Computed values

| Formula | Space group | Case | Theory | Remark | Result |
|---|---|---|---|---|---|
| Pb<sub>8</sub>ScZr<sub>7</sub> | Cm, #8 | - | GGA-PBEsol | - | formation energy per atom -0.18 eV/atom |
| Co<sub>5</sub>Fe<sub>2</sub>Ti | I4/mmm, #139 | - | optPBE-vdW | doubtful | total magnetic moment per atom 1.39 μ_B/atom |
| Cr<sub>4</sub>V<sub>3</sub> | R3m, #160 | (11-20) surface plane, 8.1 Å thick film | GGA-PBEsol | - | average DOS within approximately ±0.2 eV of the Fermi level 0.992 states/eV per atom |
| MgZn2-type BaNa<sub>2</sub> | - | W atom occupying a Na lattice site (W<sub>Na</sub>) (site 1 of 2), 1 in every 24 substituted | optB88-vdW | - | average DOS within approximately ±0.4 eV of the Fermi level 0.895 states/eV per atom |